First-principles data

r2SCAN molecular dynamics gives one impact of a neutral 50 eV Ar atom on clean (-111) surface of monoclinic HfO2 (incidence at 75° to the normal, projectile path 1.67 Å from Hf 0.9 Å under the surface top and 1.94 Å from O 0.4 Å under the surface top, 0 K slab, depths from the highest atom of the host, negative above it) (remark: one trajectory, not a mean) a projectile nearest-neighbour distance after 133.2 fs of 4.31 angstrom.